DFT results

HfNi2Si2 (Fmmm, #69) was studied in DFT (LDA), where its calculated E_gap equals 0.0 eV.